r2SCAN+rVV10 with HSE06 band edges run on wurtzite magnesium telluride, V_Te defect (remark: further charges may be stable) finished: unpaired electron count at charge +2 = 0.00, unpaired electron count at charge 0 = 0.00, unpaired electron count at charge -1 = 1
r2SCAN+rVV10 with HSE06 band edges run on TaOI2 (C2/m), O vacancy finished: unpaired electron count at charge +2 = 0.00, unpaired electron count at charge +1 = 1
r2SCAN with HSE06 band edges run on Li4CaB10O16(OH)4 (Pnc2), Be on B's site, site 4c at 0.18 0.23 0.75 finished: unpaired electron count at charge 0 = 1, unpaired electron count at charge -1 = 0.00
r2SCAN with HSE06 band edges run on α-iron tetraphosphide (P2₁/c), Si_P defect, on the 4e position, fractional coordinates 0.49, 0.22, 0.97 finished: unpaired electron count at charge 0 = 1, unpaired electron count at charge -1 = 0.00
r2SCAN with HSE06 band edges run on BaZnP2O7 (P-1), Li on Zn's site (remark: further charges may be stable) finished: unpaired electron count at charge 0 = 1, unpaired electron count at charge -1 = 0.00
r2SCAN+rVV10 with HSE06 band edges run on ScSiSe₃ (R3̄), V_Sc defect finished: unpaired electron count at charge 0 = 1, unpaired electron count at charge -1 = 0.00, unpaired electron count at charge -2 = 1, unpaired electron count at charge -3 = 0.00
r2SCAN with HSE06 band edges run on B-tantalum pentoxide, Cᵢ defect finished: unpaired electron count at charge +4 = 0.00, unpaired electron count at charge +2 = 0.00, unpaired electron count at charge 0 = 0.00, unpaired electron count at charge -1 = 1, unpaired electron count at charge -2 = 0.00
r2SCAN with HSE06 band edges run on MoMg₃N₄ (Pmn2₁), Mo_Mg defect, crystallographic site 4b, atomic coordinates (0.25, 0.33, 0.5) finished: unpaired electron count at charge +4 = 0.00, unpaired electron count at charge +3 = 1, unpaired electron count at charge +2 = 2, unpaired electron count at charge +1 = 1, unpaired electron count at charge 0 = 0.00
r2SCAN+rVV10 with HSE06 band edges run on ordered Mg₀.₅Zn₀.₅Se (Pmn2₁), Seᵢ defect finished: unpaired electron count at charge +1 = 1, unpaired electron count at charge 0 = 0.00, unpaired electron count at charge -1 = 1
r2SCAN with HSE06 band edges run on monoclinic hafnium oxide, Pdᵢ defect finished: unpaired electron count at charge +3 = 1, unpaired electron count at charge +2 = 0.00, unpaired electron count at charge +1 = 1, unpaired electron count at charge 0 = 0.00, unpaired electron count at charge -2 = 0.00
r2SCAN with HSE06 band edges run on Cd₂BiAg₃O₆ (C2/m), Fe_Bi defect finished: unpaired electron count at charge 0 = 3
r2SCAN with HSE06 band edges run on orthorhombic perovskite calcium titanate, V_Ti defect (remark: By its imaginary polar vibration the perfect crystal would distort at 0 K, and these numbers are for the undistorted form) finished: unpaired electron count at charge +2 = 0.00, unpaired electron count at charge +1 = 1, unpaired electron count at charge 0 = 0.00, unpaired electron count at charge -4 = 0.00
r2SCAN with HSE06 band edges run on hexagonal perovskite MgBa₃Sb₂O₉, V_Mg defect finished: unpaired electron count at charge -1 = 1, unpaired electron count at charge -2 = 0.00
r2SCAN+rVV10 with HSE06 band edges run on rhombohedral BiI3 (R-3), Se on I's site finished: unpaired electron count at charge +3 = 0.00, unpaired electron count at charge 0 = 1, unpaired electron count at charge -1 = 0.00
r2SCAN+rVV10 with HSE06 band edges run on CuAsO₄ (C2/m), Co_Cu defect (remark: further charges may be stable) finished: unpaired electron count at charge +1 = 3, unpaired electron count at charge 0 = 2
r2SCAN with HSE06 band edges run on Mo₂Zn₃O₉ (P2₁/m), Ce_Zn defect, Wyckoff site 2a, x = 0, y = 0, z = 0 finished: unpaired electron count at charge +2 = 0.00, unpaired electron count at charge +1 = 1, unpaired electron count at charge 0 = 2